{"compound": "H-covered Ru(0001) (θ = 1 ML, fcc sites)", "system": "surface Ru atom (bonded to 2 H and 9 Ru, and to O of the adsorbate; level with the adsorbate-free surface's top heavy atom; one of 3 alike) beside reacted acetone (turned into C3H7O (with H from the slab, on Ru)), coverage 0.99 per nm²", "method": "r2SCAN ΔSCF on r2SCAN+rVV10 geometries", "remark": "other products may be lower", "Ru 3d5/2 XPS peak position on a Fermi-referenced binding-energy scale calibrated with one measured line [eV]": 280.00, "Ru 3d5/2 binding energy shift relative to the substrate peak [eV]": 0.00, "initial-state component of the Ru 3d5/2 binding energy shift with respect to the substrate line [eV]": 0.06, "final-state relaxation term in BE(Ru 3d5/2) − BE(substrate Ru 3d5/2) [eV]": -0.06}